Calculated properties

MgNbPt2 (space group No. 65) / r2SCAN+SOC / DOS within ~0.4 eV of EF 0.399 states/eV per atom
Nb2VC3 (space group P4/mmm) / DFT-PBEsol / DOS within ~0.4 eV of EF 0.472 states/eV per atom / G_Hill 214.0 GPa / Young's modulus E in the Hill approximation 523.7 GPa / C11 589.5 GPa / C12 228.4 GPa / C13 127.3 GPa
Sc2HfC2 (space group No. 71) / DFT-HSE06 / DOS within ~0.4 eV of EF 0.209 states/eV per atom
ordered Hf0.5Ti0.5N (space group No. 166) / HISS / DOS within ~0.4 eV of EF 0.303 states/eV per atom
Nb4Ni4SiGe3 (space group No. 107), +0.75% uniaxial strain along [110] / DFT-HSE06 / DOS within ~0.4 eV of EF 0.566 states/eV per atom / E_strain 0.419 meV atom⁻¹ / uniaxial stress (tension positive) 1.248 GPa
TaPtPd4 (space group P2/m) / r2SCAN+rVV10 / DOS within ~0.4 eV of EF 0.551 states/eV per atom
Pt3TeS2Se3 (space group Cm) / r2SCAN+rVV10 / DOS within ~0.4 eV of EF 0.175 states/eV per atom
TiCo4Au (space group No. 216) / DFT-PBEsol (remark: doubtful) / DOS within ~0.4 eV of EF 1.270 states/eV per atom / near-EF spin polarization -59.78 % / G_Hill 85.06 GPa / Young's modulus E in the Hill approximation 223.7 GPa / C11 303.3 GPa / C12 150.8 GPa
Cr2TiNbHf2N6 (space group C2) / DFT-PBEsol / DOS within ~0.4 eV of EF 0.417 states/eV per atom / near-EF spin polarization -1.90 % / G_Hill 127.0 GPa / Young's modulus E in the Hill approximation 329.0 GPa / largest normal-mode wavenumber at the simulation cell's Brillouin-zone center 676.0 1/cm / largest local magnetic moment (spin contribution) 2.018 μB
Ca8Cd3Ag (space group P422), on the lattice of Ca8Zn3Ag / DFT-PBEsol / DOS within ~0.4 eV of EF 0.854 states/eV per atom
RhNiMg2 (space group No. 123) / optB86b-vdW / DOS within ~0.4 eV of EF 0.509 states/eV per atom
CuNiO2 (space group C2/m) / PBEsol+U / DOS within ~0.4 eV of EF 0.392 states/eV per atom / near-EF spin polarization 96.76 % / largest local magnetic moment (spin contribution) 1.451 μB
TaW2MoSi8 (space group No. 47) / DFT-PBEsol / DOS within ~0.4 eV of EF 0.215 states/eV per atom / G_Hill 177.9 GPa / Young's modulus E in the Hill approximation 419.8 GPa / ν_VRH 0.180 / speed of sound (longitudinal, polycrystalline) 7.173 km s⁻¹ / transverse elastic wave velocity in the polycrystal 4.481 km s⁻¹
WPt2Cu (space group No. 65) / DFT-PBEsol / DOS within ~0.4 eV of EF 0.489 states/eV per atom
SrZnCdGeSi (space group No. 5) / SOGGA / DOS within ~0.4 eV of EF 0.277 states/eV per atom
Sr3La3AlGa2Si3 (space group No. 5) / mBEEF / DOS within ~0.4 eV of EF 0.499 states/eV per atom
Ag10PtAu (space group No. 69) / DFT-HSE06 / DOS within ~0.4 eV of EF 0.232 states/eV per atom / alloy formation enthalpy from the Pmmm parent compounds Ag5Pt and Ag5Au -3.585 meV atom⁻¹
ordered Ta0.5Nb0.5W (space group No. 71) / DFT-r2SCAN / DOS within ~0.4 eV of EF 0.737 states/eV per atom / largest normal-mode wavenumber at the simulation cell's Brillouin-zone center 255.9 1/cm
hcp Fe (space group P63/mmc) / WC / DOS within ~0.4 eV of EF 1.259 states/eV per atom
HfCuAl2 (space group No. 12) / optPBE-vdW / DOS within ~0.4 eV of EF 0.384 states/eV per atom
TiMo3Se2Te6 (space group P3m1), +1% uniaxial strain along [1-100] / rVV10 / DOS within ~0.4 eV of EF 0.327 states/eV per atom / E_strain 0.751 meV atom⁻¹ / uniaxial stress (tension positive) 0.957 GPa
NiRhSi4 (space group No. 123) / LDA (VWN) (remark: doubtful) / DOS within ~0.4 eV of EF 0.241 states/eV per atom
YLu3Al4 (space group No. 229) / DFT-r2SCAN / DOS within ~0.4 eV of EF 0.403 states/eV per atom / largest normal-mode wavenumber at the simulation cell's Brillouin-zone center 290.4 1/cm / alloy formation enthalpy from the Pm-3m parent compounds YAl and LuAl 6.944 meV atom⁻¹
WPt5 (space group No. 10) / AM05 / DOS within ~0.4 eV of EF 0.895 states/eV per atom
HfZrNi4B4 (space group No. 65) / OFR2 / DOS within ~0.4 eV of EF 0.553 states/eV per atom
Hf2NbRh6Zn3 (space group Immm) / WC / DOS within ~0.4 eV of EF 0.455 states/eV per atom
Ba6InGaO10 (space group No. 121), +3% biaxial strain in the (001) plane, other dimensions held / DFT-r2SCAN / DOS within ~0.4 eV of EF 1.141 states/eV per atom / E_strain 14.25 meV atom⁻¹ / mean in-plane stress σ∥ (positive = tensile) 3.907 GPa
Pd3O8 (space group No. 148), on the lattice of Ni3O8 / LAK / DOS within ~0.4 eV of EF 0.454 states/eV per atom
Ni3Cu2Pt (space group No. 12) / DFT-PBEsol / DOS within ~0.4 eV of EF 1.269 states/eV per atom / near-EF spin polarization -36.77 % / G_Hill 79.38 GPa / Young's modulus E in the Hill approximation 212.1 GPa / largest normal-mode wavenumber at the simulation cell's Brillouin-zone center 279.4 1/cm / largest local magnetic moment (spin contribution) 0.496 μB
ordered Sr0.5Ca0.5N2 (space group No. 5) / HSE03 / DOS within ~0.4 eV of EF 0.382 states/eV per atom
GeSi9C2 (space group Pmm2), +2.4% uniaxial strain along [100] / DFT (LDA) / DOS within ~0.4 eV of EF 0.062 states/eV per atom
Y6Zn3AlGa2 (space group Immm), +1.2% uniaxial strain along [001] / DFT-HSE06 / DOS within ~0.4 eV of EF 0.475 states/eV per atom / E_strain 1.196 meV atom⁻¹ / uniaxial stress (tension positive) 1.374 GPa